Computed values

r²SCAN gives AgCrF5 [C2/c] a largest atomic moment of 2.19 μB, a magnetisation of 0.24 T and a lead of parallel spins over the best other order of 32 meV per magnetic atom.

GGA-PBE predicts that NaHf₂VF₁₁ [C2/m, no. 12] has a largest atomic moment of 2.23 μB, a magnetisation of 0.00 T and a lead of parallel spins over the best other order of -2 meV per magnetic atom.

r²SCAN gives La₂MgCo [Pnma, no. 62] a largest atomic moment of 0.26 μB, a magnetisation of 0.02 T, a size of the spin polarisation at Fermi level of 0.0 % and a lead of parallel spins over the best other order of 1 meV per magnetic atom.

r²SCAN+U gives Ni(ClO₂)(SeO₄) [P-1, no. 2] a largest atomic moment of 1.68 μB, a magnetisation of 0.00 T and a lead of parallel spins over the best other order of -5 meV per magnetic atom.

r²SCAN+rVV10 gives PbV₂O₅ [Pmmn, no. 59] a largest atomic moment of 0.70 μB, a magnetisation of 0.00 T and a lead of parallel spins over the best other order of -11 meV per magnetic atom.

r²SCAN+U gives CuFe3O6 [R3] a largest atomic moment of 3.90 μB, a magnetisation of 0.35 T and a lead of parallel spins over the best other order of -129 meV per magnetic atom.

r²SCAN+U gives FeCrF₆ [R-3, no. 148] a largest atomic moment of 4.10 μB, a magnetisation of 0.24 T and a lead of parallel spins over the best other order of -34.4 meV per magnetic atom.

r²SCAN predicts that BaGdScO₄ [P4/nmm, no. 129] has a largest atomic moment of 6.87 μB, a magnetisation of 0.00 T and a lead of parallel spins over the best other order of -4 meV per magnetic atom.

r²SCAN+rVV10 predicts that CsTiI3 [P63/mmc] has a largest atomic moment of 1.55 μB and a magnetisation of 0.00 T.

r²SCAN predicts that Li3CuSbO5 [P-1] has a largest atomic moment of 0.67 μB, a magnetisation of 0.00 T and a lead of parallel spins over the best other order of -2 meV per magnetic atom.

GGA-PBE predicts that LiNiCrF₆ [P4₂nm, no. 102] has a largest atomic moment of 2.35 μB, a magnetisation of 0.12 T and a lead of parallel spins over the best other order of -25 meV per magnetic atom.

r²SCAN predicts that CaMnN₂ [Fdd2, no. 43] has a largest atomic moment of 2.54 μB, a magnetisation of 0.70 T, a size of the spin polarisation at Fermi level of 100 % and a lead of parallel spins over the best other order of 5.9 meV per magnetic atom.